formula & symmetry & theory & result \\
\hline
BaU2N4 & Fd-3m & r²SCAN & E_VBM − E_VBM(opposite spin) 1.54 eV; opposite-spin CBM relative to the overall CBM 0.37 eV \\
Ca8Zn2Ga & C2/m & r²SCAN & single-crystal elastic constant C46 2.7 GPa \\
CoPt2Te6 & P-31m & r2SCAN+rVV10 & absorption cross section per unit volume of a small sphere in water from 400 to 700 nm 14 μm²/μm³; absorption cross section per unit volume of a small sphere in water from 700 to 1350 nm 4.0 μm²/μm³ \\
Cs2AgClF8 & Immm & r2SCAN shifted to the HSE06 gap & refractive index n (λ → ∞) 1.68; ion-clamped dielectric constant 2.81; refractive index at 589 nm 1.71; birefringence Δn at long wavelengths 0.350; double refraction for 589 nm light 0.390; constringence 28 \\
Ba3Fe2ScO9 & P-3m1 & r2SCAN+U & principal component of the electric field gradient at the iron site 0.69 ×10²¹ V/m²; η of the EFG at Fe 0.00; principal component of the electric field gradient at the scandium site -0.30 ×10²¹ V/m²; η of the EFG at Sc 0.00; magnitude of the Sc quadrupole coupling constant 1.60 MHz; Sc NQR frequency ν_NQR (highest line) 0.343 MHz \\
Zr4Nb2C3P3 & C2/c & r²SCAN & average volume per atom 15 Å³ per atom \\
Li2CuBr4 & C2/m & r²SCAN & electron effective mass along an axis tilted 8 degrees from [101] 7.2 mₑ; electron effective mass along [010] 9.5 mₑ \\
Hf2MnRh & P4/mmm & r²SCAN & E_f -0.5 eV atom⁻¹ \\
Ca2InRhO6 & P21/c & r2SCAN shifted to the HSE06 gap & refractive index n (λ → ∞) 2.69; ion-clamped dielectric constant 7.26; refractive index at 589 nm 2.74; birefringence Δn at long wavelengths 0.233; double refraction for 589 nm light 0.604; energy at which direct absorption first reaches 1 per micrometre 1.41 eV \\
Li2Pb3PaS6 & C2/m & r²SCAN & Li–S nearest-neighbor distance 2.71 Å; Pa–S nearest-neighbor distance 2.74 Å; Pb–S nearest-neighbor distance 2.89 Å \\
ZrVZn4 & F-43m & r²SCAN & log-log slope of magnetic moment versus volume 1.13; bulk modulus (K) 115 GPa \\
Cs2Tl2Sb & C2/c & HSE06 & calculated bandgap 0.1 eV \\